Compound & Symmetry & Case & Method & WF [eV] \\
\hline
RuIr$_{4}$ & I4/m & (110) face, t$_{film}$ = 17.1 Å & HSE06 & 5.00 \\
Mg$_{4}$GaSn & P4/mmm & (101) face, t$_{film}$ = 3.8 Å & PBEsol & 3.69 \\
CoPd$_{2}$ & I4/mmm & (001) face, t$_{film}$ = 16.6 Å & r2SCAN+rVV10 & 4.79 \\
Sc$_{2}$As & P4/nmm & (001) face, t$_{film}$ = 7.4 Å & HSE06 & 2.30 \\